Calculated properties

TiTaSiGe (Pmmm), (001) plane strained biaxially by +2.25%; LDA; DOS within ~0.2 eV of EF 0.492 states/eV per atom
CoPt3GeSi3 (Pm); WC; DOS within ~0.2 eV of EF 0.304 states/eV per atom
molybdenum phosphide (MoP) (P-6m2); LDA; DOS within ~0.2 eV of EF 0.376 states/eV per atom; avg. Fermi velocity vF 6.404 10⁵ m/s
TaMoO4, two-dimensional structure, both in-plane lattice constants changed by +0.75%; PBEsol; DOS within ~0.2 eV of EF 0.289 states/eV per atom; E(ε) − E(0) 2.456 meV/atom; average in-plane stress (tensile positive) 2.338 N/m
TaNi3 (Pmmn); r2SCAN; DOS within ~0.2 eV of EF 0.590 states/eV per atom
TaReS2Se2 (P-6m2); optB88-vdW; DOS within ~0.2 eV of EF 0.723 states/eV per atom
HfWN2 (P-6m2), sheared by +4.5% between the [0001] and [11-20] axes; PBE; DOS within ~0.2 eV of EF 0.162 states/eV per atom; avg. Fermi velocity vF 2.586 10⁵ m/s; E(ε) − E(0) 12.45 meV/atom; shear stress σs 7.899 GPa
WMo2 (P-3m1), uniaxially strained by +3% along [0001]; r2SCAN; DOS within ~0.2 eV of EF 0.513 states/eV per atom; avg. Fermi velocity vF 7.826 10⁵ m/s; stress along the uniaxial loading direction (positive for tension) 8.425 GPa
ordered Si0.5Ge0.5 (P6_3/mmc); LDA; DOS within ~0.2 eV of EF 0.362 states/eV per atom; avg. Fermi velocity vF 11.13 10⁵ m/s; ΔE (vs. R-3m phase) 274.9 meV/atom
ErGa3 (Pm-3m); WC; DOS within ~0.2 eV of EF 2.183 states/eV per atom; avg. Fermi velocity vF 1.470 10⁵ m/s; spin polarization near EF -83.38 %; maximum atom-resolved spin moment 2.510 μB
PdIrSi (Amm2), fixed PdNiSi cell; PBE; DOS within ~0.2 eV of EF 0.527 states/eV per atom
rock-salt VH (Fm-3m); WC; DOS within ~0.2 eV of EF 0.802 states/eV per atom; avg. Fermi velocity vF 2.989 10⁵ m/s